With PET-OMAD-S (machine-learned potential), we obtain for NaInS₂ (I-42d) a bulk modulus K of 27 GPa.

With PBEsol, we obtain for In6GaAs3Sb4 (Cm) (at 4 GPa) (remark: without LO-TO splitting) a top zone-centre optical mode of 255 cm-1.

Calculations on Zr₂InAs (R3m) with PET-OMAD-S (machine-learned potential) yield a bulk modulus K of 95 GPa.

With r2SCAN, we obtain for pyrite-type GeO₂ (remark: without LO-TO splitting) a top zone-centre optical mode of 716 cm-1. As measured, GeO2 (rutile, P42/mnm) has a highest zone-centre phonon of 870 cm⁻¹ (B2g Raman).

Calculations on V₂MoPd (P4/nmm) (in the unit cell of V₂MoAu) with LDA yield a near-Fermi-level density of states (DOS, window half-width ≈ 0.2 eV) of 0.795 states/eV per atom.

Calculations on Na₂ScO₆Br (R-3) (in the unit cell of Na₂ScO₆I) with rVV10 (remark: without LO-TO splitting) yield a top zone-centre optical mode of 572 cm-1.

With r2SCAN, we obtain for Li₂HgGeS₂Te₂ (Fmm2) (remark: doubtful: two programs disagree under PBEsol) a c lattice constant of 11.63 angstrom.

With PBEsol, we obtain for La₂PbTiO₆ (R-3) a bulk modulus K of 103 GPa.

Calculations on L12 TiPd₃ (Pm-3m) (+1% biaxial strain parallel to (001)) with r2SCAN yield a near-Fermi-level density of states (DOS, window half-width ≈ 0.2 eV) of 0.520 states/eV per atom, a mean Fermi velocity ⟨v_F⟩ of 2.235 10⁵ m/s, a strain energy of 2.338 meV/atom and a mean in-plane normal stress in the tension-positive convention of 2.519 GPa.

With r2SCAN, we obtain for O-form P₂O₅ a frequency of the lowest Γ-point optical mode (negative values denote imaginary frequencies) of 85.27 cm-1, an average ε_∞ of 2.434 and a directionally averaged long-wavelength refractive index of 1.560. Experimentally, it has a refractive index of 1.589 (O-form, orthorhombic, at 589 nm, greatest principal value).

With HLE17, we obtain for In₂Ga₂AlAs₅ (R3m) (in the unit cell of In₂Ga₂AlP₅) a calculated E_g (direct) of 0.666 eV.

With HSE06, we obtain for Au₂Al₂Se₃S (P1) (remark: doubtful: it includes the strain energy of another functional's geometry) an enthalpy of mixing ΔH_mix from the C2/c end members AuAlS₂ and AuAlSe₂ of 8.003 meV/atom.

With r2SCAN, we obtain for WSnO₄ (Cmmm) an isotropic aggregate V_S of 3.330 km/s and a Debye temperature Θ_D from the average sound velocity of 487.2 K.

With PBEsol, we obtain for In₅N₂PAs₂ (R3m) (+1.6% biaxial strain parallel to (0001)) a volume per atom of 23 Å^3/atom.

With PBEsol, we obtain for Ti₄NiPd (Cmmm) a frequency of the lowest Γ-point optical mode (negative values denote imaginary frequencies) of 92.67 cm-1.

With r2SCAN, we obtain for YCo2Ge2 (I4/mmm) a volume per atom of 16 Å^3/atom.